{"formula": "NiAs2O4", "sg": "P42/mbc", "xc": "r2SCAN+U", "shear elastic modulus [GPa]": 31, "Young's modulus (Y) [GPa]": 81}
{"formula": "orthorhombic NiHf3S6", "sg": "#62", "xc": "r2SCAN meta-GGA", "shear elastic modulus [GPa]": 54, "Young's modulus (Y) [GPa]": 137}
{"formula": "orthorhombic AgHfIrS4", "sg": "#74", "xc": "r2SCAN+rVV10", "shear elastic modulus [GPa]": 24, "Young's modulus (Y) [GPa]": 66}
{"formula": "Mn5Co8Ir2Si5", "sg": "I4/m", "xc": "r2SCAN meta-GGA", "shear elastic modulus [GPa]": 122, "Young's modulus (Y) [GPa]": 312}